Simulation summary

Calculations on the reaction Rh(cod)(Cp)* → Rh(Cp)* + cod* on Rh(111) precovered with 7.6 O per nm² (1.57 nm² cell, cod: 1,5-cyclooctadiene) with harmonic transition-state theory on rev-vdW-DF2 (remark: this method missed its lab check on clean surfaces' barriers; the layer has a lower arrangement that the search missed; the saddle has no imaginary mode on a rigid slab; the search may have missed a lower arrangement of the layer; DFT didn't follow the whole path; may be too fast, as any rise to the separated fragments isn't counted) yield a log10(sr) at 300 °C, with sr the reactive sticking coefficient without blocking by the layer of -11.4. With harmonic transition-state theory on RPBE//rev-vdW-DF2, we obtain for the reaction Mo(C6H6)2* → Mo(C6H6)* + C6H6* on Mo(110) precovered with 9.1 CO per nm² (1.75 nm² cell) (remark: the barrier may be too high, as the path starts above the reactants' lowest state; the path may rise further; any barrier to entering the layer is left out; only an estimate, as no saddle converged; may be too fast, as any rise to the separated fragments isn't counted) a log10(sr) at 300 °C, with sr the reactive sticking coefficient without blocking by the layer of -21.2. With harmonic transition-state theory on r2SCAN+rVV10//rev-vdW-DF2, we obtain for breakdown of HCOOH* into HCO* and OH* on an Ru(0001) surface carrying a preadsorbed O layer of 5.9 atoms per nm² (1.02 nm² of surface per periodic cell) (remark: the same calculation in rev-vdW-DF2 missed its lab check on clean surfaces' barriers; the barrier may be too high, as the path starts above the reactants' lowest state; any barrier to entering the layer is left out) a log10(sr) at 300 °C, with sr the reactive sticking coefficient without blocking by the layer of -1.8. Calculations on the reaction Ir(C2H4)2(acac)* → Ir(CH3C(O)CC(CH3)O)(C2H4)2* + H* on Ir(211) precovered with 1.6 acac per nm² (1.82 nm² cell, acac: acetylacetonate) with harmonic transition-state theory on RPBE//rev-vdW-DF2 (remark: the layer has a lower arrangement that the search missed; the layer rearranges into a higher form than its reference, and a lower one may exist; the search may have missed a lower arrangement of the layer; may be too fast, as any rise to the separated fragments isn't counted) yield a log10(sr) at 300 °C, with sr the reactive sticking coefficient without blocking by the layer of -19.9.